First-principles data

Al3GaTlAs5 (Imm2)
functional: DFT-PBEsol
polycrystalline shear wave velocity: 2.640 km s⁻¹
Debye temperature ΘD from the average sound velocity: 303.0 K

Al2AuPd3Mg4 (C2)
functional: MACE-MPA-0 (machine-learned potential)
polycrystalline shear wave velocity: 2.209 km s⁻¹
Debye temperature ΘD from the average sound velocity: 281.2 K

Al2GaN3 (Imm2)
functional: DFT-PBEsol
polycrystalline shear wave velocity: 5.191 km s⁻¹
Debye temperature ΘD from the average sound velocity: 777.5 K

ordered Ba0.25Sr0.5Ca0.25Se (Cmmm)
functional: PET-OMat-S+D3(BJ) (machine-learned potential)
polycrystalline shear wave velocity: 2.462 km s⁻¹
Debye temperature ΘD from the average sound velocity: 261.0 K

Sn2HfGeO8 (Cmm2)
functional: DFT-PBEsol
polycrystalline shear wave velocity: 3.696 km s⁻¹
Debye temperature ΘD from the average sound velocity: 543.3 K

PbSnGe4S2Te4 (Cm)
functional: MACE-MPA-0 (machine-learned potential)
polycrystalline shear wave velocity: 1.474 km s⁻¹
Debye temperature ΘD from the average sound velocity: 161.5 K

Y4Sc2WO12 (P1)
functional: HISS
polycrystalline shear wave velocity: 3.689 km s⁻¹
Debye temperature ΘD from the average sound velocity: 526.0 K

ordered PtI0.5Br1.5 (P1)
functional: PET-OMat-S (machine-learned potential)
polycrystalline shear wave velocity: 0.661 km s⁻¹
Debye temperature ΘD from the average sound velocity: 66.20 K

CrTi2N (P-3m1)
functional: DFT-r2SCAN
polycrystalline shear wave velocity: 4.318 km s⁻¹
Debye temperature ΘD from the average sound velocity: 606.5 K

GaV3O6 (R3)
functional: DFT-PBEsol
polycrystalline shear wave velocity: 3.141 km s⁻¹
Debye temperature ΘD from the average sound velocity: 493.9 K

ordered Mg0.75Zn0.25O (P-43m)
functional: DFT-PBEsol
polycrystalline shear wave velocity: 3.536 km s⁻¹
Debye temperature ΘD from the average sound velocity: 518.3 K

AuPtHf2 (Cmmm)
functional: DFT-PBEsol
remark: doubtful: it relaxed to a cell whose proportions differ from the given one's by over 8%
polycrystalline shear wave velocity: 1.220 km s⁻¹
Debye temperature ΘD from the average sound velocity: 156.4 K

NiCoB2 (Amm2)
functional: HSE12s
polycrystalline shear wave velocity: 4.486 km s⁻¹
Debye temperature ΘD from the average sound velocity: 759.5 K

Al2InP2Sb (Cm)
functional: DFT-PBEsol
polycrystalline shear wave velocity: 2.968 km s⁻¹
Debye temperature ΘD from the average sound velocity: 338.4 K

Mg6SSe5 (C2/m)
functional: DFT-PBEsol
polycrystalline shear wave velocity: 3.375 km s⁻¹
Debye temperature ΘD from the average sound velocity: 411.3 K

SnCuLaS3 (P21/m)
functional: DFT-PBEsol
polycrystalline shear wave velocity: 1.780 km s⁻¹
Debye temperature ΘD from the average sound velocity: 208.9 K

ordered BaSn0.5Ge0.5 (Amm2)
functional: DFT-PBEsol
polycrystalline shear wave velocity: 1.776 km s⁻¹
Debye temperature ΘD from the average sound velocity: 180.1 K

ordered CoPSe0.5S0.5 (P21)
functional: PET-OMat-S (machine-learned potential)
polycrystalline shear wave velocity: 4.295 km s⁻¹
Debye temperature ΘD from the average sound velocity: 586.9 K

AuCs2As (Cmcm)
functional: DFT-PBEsol
polycrystalline shear wave velocity: 0.975 km s⁻¹
Debye temperature ΘD from the average sound velocity: 99.70 K

SnSi7 (Amm2)
functional: DFT-r2SCAN
polycrystalline shear wave velocity: 4.464 km s⁻¹
Debye temperature ΘD from the average sound velocity: 526.8 K

AgAu2Ni (Cm)
functional: EAM (force field)
polycrystalline shear wave velocity: 1.554 km s⁻¹
Debye temperature ΘD from the average sound velocity: 209.2 K

TaBiSr2O6 (C2/m)
functional: DFT-PBEsol
polycrystalline shear wave velocity: 2.631 km s⁻¹
Debye temperature ΘD from the average sound velocity: 359.4 K

HgCs2ClBr3 (Immm)
functional: DFT (LDA)
polycrystalline shear wave velocity: 1.126 km s⁻¹
Debye temperature ΘD from the average sound velocity: 115.1 K

ordered Ba0.75Sr0.25C2 (C2)
functional: PET-OMat-S (machine-learned potential)
polycrystalline shear wave velocity: 1.683 km s⁻¹
Debye temperature ΘD from the average sound velocity: 199.7 K